Q: What does HISS give for an extra H atom at the dangling bond of a C atom bound to three Si atoms near the interface in model 2 of SiO<sub>2</sub> on the (0001) and (000-1) faces of 4H-SiC (1.0 Å from the SiO<sub>2</sub>/4H-SiC(000-1) C-face interface (interface 2), on the 4H-SiC side) (remark: one site in one model; shallow levels aren't counted; a lower structure may be missing)?
A: The stable charge across the gap of 4H-SiC is 0.00 e.